rhombohedral SnGeSc₄Te₈ [#160] / PBEsol / mean atomic volume 32.0 Å3/atom
rhombohedral K₂NaYCl₆ [#148], -1.5% biaxial strain in the (0001) plane / r2SCAN / mean atomic volume 28.4 Å3/atom